DFT results

At the PBEsol on HSE06 geometries level, an Y dopant on a Si site (YSi) in 4H-carborundum [P6_3mc, no. 186] (4H polytype, charge 0, spin 1/2, on the quasi-cubic site of Si, about Cs symmetry, nucleus: C with 3 Si at 1.85 to 1.88 Å and 1 Y at 2.23 Å, with the most spin) shows a ¹³C isotropic hyperfine parameter a_iso of 44.8 MHz, a b(¹³C) (where A∥ = a + 2b) of 38.4 MHz and a site spin magnetisation (Voronoi-cell integration) of 0.406 electrons.
At the RPBE//r2SCAN+rVV10 level, the ligand transfer F* + Si(CH3)3(NMe2) → NMe2* + SiF(CH3)3, which hands NMe2 to a top Al atom (originally bonded to 3 O and 3 F) on fluorine-passivated α-Al2O3(0001) with 15.3 fluorine atoms per nm² (1.37 nm² supercell) (remark: not checked against measurements; a surface atom is also pulled from its site) shows an energy of the adsorbed product state with respect to the separated reactants of 1.69 eV.